Simulation summary

compound, symmetry, system, theory, result
AgSnSiP3, P1, -, r²SCAN, unit cell dimension a 3.888 Å; b 5.738 Å; unit cell dimension c 6.829 Å; ρ_calc 4.386 g cm⁻³; average nearest-neighbor distance ⟨dNN⟩ 2.324 Å; mean bond length at the Sn site for 4-fold coordination 2.523 Å
TaWCr2, Fm-3m, "V substituting for Cr, 1 in 16", r²SCAN, unit cell dimension a 6.094 Å; average distance from the dopant site to its 8 nearest neighbors 2.658 Å; change in average atomic volume 0.368 %
cubic Ir3InB, Pm-3m, -, r²SCAN, unit cell dimension a 4.140 Å
LaYCo2, C2, "Zn substituting for Co (site 1 of 2), 1 in 14", r²SCAN, unit cell dimension a 4.022 Å; b 11.16 Å; unit cell dimension c 3.871 Å; average distance from the dopant site to its 2 nearest neighbors 2.471 Å; change in average atomic volume 1.850 %